DFT results

[r2SCAN+rVV10] a free-standing (011) film of 12 cation layers cut from polar orthorhombic (Pca21) Hf0.5Zr0.5O2, polar axis c, Hf and Zr in alternate planes, bare, faces named by its polarization as cut (remark: not checked against measurements; the film left that phase as it relaxed, and what it became depends on the search): avg. cation Bader charge, cation layer no. 1 from positive polar face = 2.61 e, avg. cation Bader charge, cation layer no. 2 from positive polar face = 2.64 e, avg. cation Bader charge, cation layer no. 3 from positive polar face = 2.65 e, avg. cation Bader charge, cation layer no. 4 from positive polar face = 2.66 e, avg. cation Bader charge, cation layer no. 5 from positive polar face = 2.66 e, avg. cation Bader charge, cation layer no. 6 from positive polar face = 2.66 e
[r2SCAN+rVV10] vacuum-separated ZrO₂ (101) slab containing 6 cation planes and constructed from the tetragonal structure (space group P42/nmc), Miller indices referred to a 3.6 × 3.6 × 5.2 Å cell, clean surface (remark: not checked against measurements): average Bader charge per cation in cation layer 1 from each surface, both sides averaged = 2.67 e, average Bader charge per cation in cation layer 2 from each surface, both sides averaged = 2.69 e, average Bader charge per cation in cation layer 3 from each surface, both sides averaged = 2.69 e
[r2SCAN+rVV10] vacuum-separated HfO₂ (100) slab containing 8 cation planes and constructed from the tetragonal structure (space group P42/nmc), Miller indices based on a 3.6 × 3.6 × 5.2 Å unit cell, each surface carrying 1 extra O in peroxide form per 37 Å² cell (remark: not checked against measurements; it may have no barrier to the lower form; only metastable): average Bader charge per cation in cation layer 1 from each surface, both sides averaged = 2.59 e, average Bader charge per cation in cation layer 2 from each surface, both sides averaged = 2.65 e, average Bader charge per cation in cation layer 3 from each surface, both sides averaged = 2.68 e, average Bader charge per cation in cation layer 4 from each surface, both sides averaged = 2.68 e